Computed values

Zr2RhZn [Amm2] / r2SCAN meta-GGA / spectral width of the hyperbolic regime: 0.00 eV / average interband dielectric loss factor ε″ over the 800–2500 nm band: 52
CaCu3Al2 [#65] / r2SCAN meta-GGA / spectral width of the hyperbolic regime: 0.00 eV / average interband dielectric loss factor ε″ over the 800–2500 nm band: 39
La4PtAu3 [Pmm2] / r2SCAN meta-GGA / spectral width of the hyperbolic regime: 0.00 eV / average interband dielectric loss factor ε″ over the 800–2500 nm band: 31
La2Au4Zn3Al [#115] / r2SCAN meta-GGA / spectral width of the hyperbolic regime: 0.00 eV / average interband dielectric loss factor ε″ over the 800–2500 nm band: 48
Mg7Pd2Ag [P3m1] / r2SCAN meta-GGA / spectral width of the hyperbolic regime: 0.00 eV / average interband dielectric loss factor ε″ over the 800–2500 nm band: 37
CaMgAu2Ga [#119] / r2SCAN meta-GGA / spectral width of the hyperbolic regime: 0.00 eV / average interband dielectric loss factor ε″ over the 800–2500 nm band: 38
Ho5Rh3 [#193] / r2SCAN meta-GGA / spectral width of the hyperbolic regime: 0.00 eV / average interband dielectric loss factor ε″ over the 800–2500 nm band: 42
Zr4RuPd [#65] / r2SCAN meta-GGA / spectral width of the hyperbolic regime: 0.00 eV / average interband dielectric loss factor ε″ over the 800–2500 nm band: 44
NiAs-type RhBi [#194] / r2SCAN meta-GGA / spectral width of the hyperbolic regime: 0.00 eV / average interband dielectric loss factor ε″ over the 800–2500 nm band: 29
Ti2Mn3Co [#166] / r2SCAN meta-GGA / spectral width of the hyperbolic regime: 0.00 eV / average interband dielectric loss factor ε″ over the 800–2500 nm band: 42
TmPd2Si2 [I4/mmm] / r2SCAN meta-GGA / spectral width of the hyperbolic regime: 0.00 eV / average interband dielectric loss factor ε″ over the 800–2500 nm band: 27
V6MoRu [#38] / r2SCAN meta-GGA / spectral width of the hyperbolic regime: 0.00 eV / average interband dielectric loss factor ε″ over the 800–2500 nm band: 52
Mg8Ir2Ga [C2/m] / r2SCAN meta-GGA / spectral width of the hyperbolic regime: 0.00 eV / average interband dielectric loss factor ε″ over the 800–2500 nm band: 44
BaMgAuAl2 [#44] / r2SCAN meta-GGA / spectral width of the hyperbolic regime: 0.00 eV / average interband dielectric loss factor ε″ over the 800–2500 nm band: 30
Y2IrAuAl4 [#38] / r2SCAN meta-GGA / spectral width of the hyperbolic regime: 0.00 eV / average interband dielectric loss factor ε″ over the 800–2500 nm band: 24
CaIr2In3 [#63] / r2SCAN meta-GGA / spectral width of the hyperbolic regime: 0.00 eV / average interband dielectric loss factor ε″ over the 800–2500 nm band: 32
La2Ni2Al [#15] / r2SCAN meta-GGA / spectral width of the hyperbolic regime: 0.00 eV / average interband dielectric loss factor ε″ over the 800–2500 nm band: 47
SrCuGa3 [#63] / r2SCAN meta-GGA / spectral width of the hyperbolic regime: 0.00 eV / average interband dielectric loss factor ε″ over the 800–2500 nm band: 30
Ca2Ni3PtSi4 [#115] / r2SCAN meta-GGA / spectral width of the hyperbolic regime: 0.00 eV / average interband dielectric loss factor ε″ over the 800–2500 nm band: 41
LaMgPdAg [#160] / r2SCAN meta-GGA / spectral width of the hyperbolic regime: 0.00 eV / average interband dielectric loss factor ε″ over the 800–2500 nm band: 26
CaAu3Ge2 [#12] / r2SCAN meta-GGA / spectral width of the hyperbolic regime: 0.00 eV / average interband dielectric loss factor ε″ over the 800–2500 nm band: 37
Rb3Ag2MgBr9 [P-3m1] / r²SCAN+rVV10 / spectral width of the hyperbolic regime: 0.00 eV / average interband dielectric loss factor ε″ over the 800–2500 nm band: 8.5
V6BP2 [#189] / r2SCAN meta-GGA / spectral width of the hyperbolic regime: 0.00 eV / average interband dielectric loss factor ε″ over the 800–2500 nm band: 46
Sr2Pd4ZnGa3 [#115] / r2SCAN meta-GGA / spectral width of the hyperbolic regime: 0.00 eV / average interband dielectric loss factor ε″ over the 800–2500 nm band: 38
SrPdZn6 [#123] / r2SCAN meta-GGA / spectral width of the hyperbolic regime: 0.00 eV / average interband dielectric loss factor ε″ over the 800–2500 nm band: 41
Ba2Sr2Ga3 [C2/m] / r2SCAN meta-GGA / spectral width of the hyperbolic regime: 0.00 eV / average interband dielectric loss factor ε″ over the 800–2500 nm band: 29
Mg2PdAl [#194] / r2SCAN meta-GGA / spectral width of the hyperbolic regime: 0.51 eV / average interband dielectric loss factor ε″ over the 800–2500 nm band: 18
PdGe4 [#68] / r2SCAN meta-GGA / spectral width of the hyperbolic regime: 0.00 eV / average interband dielectric loss factor ε″ over the 800–2500 nm band: 72
TiPd3Be2 [#123] / r2SCAN meta-GGA / spectral width of the hyperbolic regime: 0.00 eV / average interband dielectric loss factor ε″ over the 800–2500 nm band: 35
Ca2Ni3PtAs4 [#115] / r2SCAN meta-GGA / spectral width of the hyperbolic regime: 0.00 eV / average interband dielectric loss factor ε″ over the 800–2500 nm band: 38
Sc4CuC2S [#187] / r2SCAN meta-GGA / spectral width of the hyperbolic regime: 0.00 eV / average interband dielectric loss factor ε″ over the 800–2500 nm band: 8.9
Sr2Pt3CuAl4 [P-4m2] / r2SCAN meta-GGA / spectral width of the hyperbolic regime: 0.00 eV / average interband dielectric loss factor ε″ over the 800–2500 nm band: 44